Calculated properties

At the GGA-PBEsol level, HgInGaTe4 (I-4) shows an incompressibility of 29 GPa.

According to GGA-PBEsol, La6As2SbBiP2 (C2/m) has an incompressibility of 66 GPa.

At the PET-OMat-S (machine-learned potential) level, ScNbRu4 (F-43m) shows an incompressibility of 220 GPa.

According to HSE, V2Pd (P4/nmm) has an incompressibility of 197 GPa.

At the GGA-PBEsol level, Nb2MoPt (Fm-3m) shows an incompressibility of 237 GPa.

According to GGA-PBEsol, Li2Sr2PSb (P-6m2) has an incompressibility of 41 GPa.

At the PET-MAD-S 1.6 (machine-learned potential) level, Na6OPo2 (P-3m1) shows an incompressibility of 23 GPa.

According to GGA-PBEsol, Zn4S2SeTe (P3m1) has an incompressibility of 65 GPa.

At the BEEF-vdW level, K2TeCl4 (I4/mmm) shows an incompressibility of 12 GPa.

According to GGA-PBEsol, PdNiGeSi (Pmn21) has an incompressibility of 161 GPa.

According to GGA-PBEsol, Sc3TiBi2P2 (P3m1) has an incompressibility of 88 GPa.

According to GGA-PBEsol, MnPd2 (C2/m) (remark: not the ground state) has an incompressibility of 167 GPa.